Computed values

- tetragonal GdCo2Si2 (I4/mmm): r2SCAN magnetization M 0.00 Bohr magnetons per atom
- monoclinic Bi3SbS6 (P21/m): HSE06 calculated minimum vertical gap between the valence and conduction bands 1.89 eV, calculated E_g (with SOC) 1.47 eV
- tetragonal CuCd2InS4 (I-42m): HSE06 calculated bandgap 1.47 eV
- Mg15SnTe8S8 (C2), no spin: HSEsol E_form -1.19 eV/atom
- Sr12Al14O33 (I-4), Fe on Al's site: r2SCAN, against HSE06's band edges depth of the donor charge transition level from the CBM 2.01 eV, E_A − E_V 2.74 eV, deepest defect level measured from the nearest band edge 0.83 eV, classical capture barrier 0.01 eV
- Zr3O3N2 (Cmcm), interstitial P: r2SCAN, against HSE06's band edges depth of the donor charge transition level from the CBM 1.70 eV, E_A − E_V 2.38 eV, deepest defect level measured from the nearest band edge 1.87 eV
- trigonal MnTi4S8 (P-3m1): r2SCAN+rVV10 (remark: the magnetic order is undecided) maximum local magnetic moment 3.99 μ_B, saturation magnetization 0.15 T, absolute spin polarisation at the Fermi level 62 %, energetic preference for ferromagnetism over the lowest-lying alternative ordering 0.0 meV per magnetic atom
- cubic Zr7WN8 (Fm-3m), (100)-oriented surface: r2SCAN+rVV10 surface energy σ 1.81 J/m^2
- tetragonal Ta5Mo11 (P4/mmm): r2SCAN average volume per atom 16.3 Å³ per atom
- tetragonal Hg4CdSe5 (I-4m2): PBEsol (remark: 68% if the elements aren't told apart) Wulff area fraction of the main facet family 34 %
- IrOsSb4C6O6F26 (P1): r2SCAN+rVV10 (remark: the magnetic order is undecided) maximum local magnetic moment 0.40 μ_B, saturation magnetization 0.02 T, energetic preference for ferromagnetism over the lowest-lying alternative ordering 0.0 meV per magnetic atom
- orthorhombic CaH(BH4) (Pmn21): r2SCAN average volume per atom 8.7 Å³ per atom
- orthorhombic Ni5Be3 (Cmmm): r2SCAN E_form -0.28 eV/atom
- spiroffite (Mn2Te3O8): r2SCAN+rVV10 maximum local magnetic moment 4.08 μ_B, saturation magnetization 0.00 T, energetic preference for ferromagnetism over the lowest-lying alternative ordering -23 meV per magnetic atom
- platinum (Pt): r2SCAN rigidity modulus 50 GPa, modulus of elasticity in tension 142 GPa; vs measured: shear modulus 63 GPa, Young's modulus 170 GPa (fcc)
- tetragonal ZrOTe (P4/nmm): HSE06 E_form -2.30 eV/atom